Calculated properties

SnSiGe₂ (space group P4̄m2) was studied in LDA (remark: doubtful: it includes the strain energy of another functional's geometry), where its heat of formation equals 0.07 eV atom⁻¹. HfTiSn2S8 (space group C2/m) was studied in GLLB-SC (remark: doubtful), where its reciprocal of the direction-averaged inverse hole effective mass equals 0.462 m_0. VNbSe4 (space group P21/c) was studied in r²SCAN (remark: doubtful), where its highest spin moment of any atom equals 1.826 μ_B. Within HSE06@PBE, BaSrZrSnO₆ (space group F4̄3m) (+3% axial strain along [001] at fixed cross-section) is found to have a calculated E_gap of 5.79 eV.